Calculated properties

[rev-vdW-DF2] SiHF adsorbed on the silicon-terminated (021) face of the C49 polymorph of TiSi2 (a axis shortest, b axis longest) (remark: this method missed its lab check): formation energy relative to HF(g), SiH4(g) and H2(g) = -1.72 eV
[r²SCAN+rVV10//rev-vdW-DF2] reaction Mo(EtCp)* → Mo(cyclo[C(CHCH3)CHCHCHCH])* + H* on Mo(110) (remark: this method puts whole depositions too far uphill): reaction energy with each species adsorbed separately = -0.76 eV